GaN (gallium(III) nitride), scandium-on-gallium substitution neighboring a scandium-on-gallium substitution, charge state 0
functional: r2SCAN
remark: such values missed their lab check, which had only other elements
Ga 2p initial-state CLS (binding-energy scale, perfect-crystal reference) of one atom at a distance of 2.8 Å from the defect centre: -0.03 eV
Ga 2p initial-state CLS (binding-energy scale, perfect-crystal reference) of one atom at a distance of 4.0 Å from the defect centre: 0.07 eV
initial-state EB(defective) − EB(pristine) for Ga 2p, averaged over 2 atoms 4.2 Å from the defect center: 0.00 eV
initial-state EB(defective) − EB(pristine) for Ga 2p, averaged over 2 atoms 4.6 Å from the defect center: 0.01 eV